Computed values

crystal & case & functional & remark & oxygen-17 quadrupolar coupling C_Q [MHz] & quadrupolar asymmetry parameter η$_Q$ \\
\hline
amorphous InGaZnO4 of low density (4.75 g/cm³) & O atom (bonded to 2 In and 1 Ga at 1.88 to 2.11 Å), defect-free, quenched sample 7 & DFT-r2SCAN & such values missed their lab check; a learned potential made the glass & 5.33 & 0.30 \\